DFT results

When FeCu₂Ga [#225] (under 6 GPa pressure) is calculated with DFT (r2SCAN), the net magnetic moment μ is 0.7 μB per atom. We ran r2SCAN+rVV10 on Co₃RuNi₄Si₄ [#2] (remark: doubtful: the cells may be in different spin or electronic states, so their differences needn't come from the stated change) and found that its density of states N(E) averaged over approximately EF ± 0.4 eV is 0.764 states/eV per atom. We ran HSE03 on NiAs-type beryllium telluride [#194] and found that its volume is 19 Å³ per atom. When WOBr₄ (tungsten tetrabromide oxide) [#79] (under biaxial strain of -2.25% in the (001) plane) is calculated with r2SCAN+rVV10, the computed lowest direct band-gap energy E_dir is 1.216 eV.